Computed values

Formula; System; Theory; Remark; Result
gaseous Ni(CH2CHCH2)Cp; 10 Pa in 100 Pa of N2; unimolecular rate theory on CCSD(T)//PBE0-D3(BJ); "the same calculation in ωB97M-V missed its lab check on main-group rates; the fastest channel needs a change of spin, so may be far slower; a large T1 diagnostic"; "common logarithm of the upper bound to the total one-step unimolecular thermal decomposition rate in s⁻¹ at 100 °C -23.6; common logarithm of the upper bound to the total one-step unimolecular thermal decomposition rate in s⁻¹ at 200 °C -14.3; common logarithm of the upper bound to the total one-step unimolecular thermal decomposition rate in s⁻¹ at 300 °C -8.2; common logarithm of the upper bound to the total one-step unimolecular thermal decomposition rate in s⁻¹ at 400 °C -4.0; temperature at which the upper bound on the total single-step unimolecular decomposition rate constant reaches 0.01 s⁻¹ 460 °C"
gaseous Al(CH3)I2; 10 Pa in 100 Pa of N2; unimolecular rate theory on CCSD(T)//PBE0-D3(BJ); the same calculation in ωB97M-V missed its lab check on main-group rates; common logarithm of the upper bound to the total one-step unimolecular thermal decomposition rate in s⁻¹ at 100 °C -28.8